Computed values

Crystal & Symmetry & System & Functional & Remark & Surface energy σ [J m-2] \\
\hline
fluorite-type PtAl2(111) & Fm-3m, cubic & film 10.2 angstroms in thickness & RPBE & doubtful: it includes the strain energy of another functional's geometry & 1.07 \\